First-principles data

As(0001) [R-3m] grown on Mg4Nb2O9(0001) [P-3c1] by r2SCAN+rVV10 (remark: this method failed a lab check: work of separation) => work of separation 0.43 J/m²
Bi2Te2Se(0001) [R-3m] grown on SrTa2O6(101) [Pnma] by r2SCAN+rVV10 => work of separation 0.34 J/m², shortest distance across 2.68 Å, interface dipole 0.57 eV
Cmcm HfGe2(001) on I4/mmm OsAl2(101) by r2SCAN+rVV10 (remark: this method failed a lab check: work of separation) => work of separation 2.68 J/m²
Sc2O3(100) [Ia-3] grown on PtS(101) [P42/mmc] by r2SCAN+rVV10 => work of separation 1.07 J/m², shortest distance across 1.95 Å, interface dipole -0.54 eV
PtIn2(111) [Fm-3m] grown on BaF2(111) [Fm-3m] by r2SCAN+rVV10 (remark: this method failed a lab check: work of separation) => work of separation 0.63 J/m²
film of Re(0001) on rock salt-type LiF(001) by r2SCAN+rVV10 (remark: this method failed a lab check: a work of adhesion's change between two substrates) => work of separation 0.42 J/m², work of adhesion (at most twice the metal's surface energy) 0.42 J/m², contact angle 150 degrees
HfGeO4(001) [I41/a] grown on TeO2(100) [P41212] by r2SCAN+rVV10 => work of separation 0.70 J/m², shortest distance across 2.10 Å, interface dipole 0.93 eV
Ga2O3(100) [C2/m] grown on TiNiSn(100) [F-43m] by r2SCAN+rVV10 => work of separation 0.83 J/m², shortest distance across 1.95 Å, interface dipole 0.21 eV
RbLuSe2(0001) [R-3m] grown on SrO2(001) [I4/mmm] by r2SCAN+rVV10 => work of separation 0.20 J/m², shortest distance across 3.11 Å, interface dipole -0.35 eV
InN(11-20) [P63mc] grown on TiCoSb(110) [F-43m] by r2SCAN+rVV10 => work of separation 2.17 J/m², shortest distance across 1.82 Å, interface dipole 0.29 eV
R-3 MgPSe3(0001) on R3m MoS2(0001) by r2SCAN+rVV10 => work of separation 0.28 J/m², shortest distance across 3.52 Å, interface dipole -0.06 eV
CoAsS(010) [Pca21] grown on Cu2ZnSnS4(100) [I-4] by r2SCAN+rVV10 => work of separation 0.89 J/m², shortest distance across 2.21 Å, interface dipole 0.29 eV